{"compound": "zinc-blende GaAs", "space_group": "F-43m", "system": "Si on Ga's site next to a vacancy of Ga, charge -2", "method": "DFT (r2SCAN)", "Bader charge of one As atom 4.2 Å from the defect center [e]": -0.76, "Bader charge of one Ga atom 4.4 Å from the defect center [e]": 0.63, "average partial charge from Bader analysis of 4 gallium atoms 5.2 Å away from the defect center [e]": 0.63, "Bader charge of one Ga atom 5.9 Å from the defect center [e]": 0.64}
{"compound": "CuAu-I ordered In₀.₅Ga₀.₅As", "system": "H–C defect pair (Hᵢ–C_As), alternating In and Ga (001) planes (real alloy largely random), charge state 0", "method": "DFT (r2SCAN)", "average partial charge from Bader analysis of 2 arsenic atoms 4.2 Å away from the defect center [e]": -0.70, "average partial charge from Bader analysis of 2 arsenic atoms 4.5 Å away from the defect center [e]": -0.71}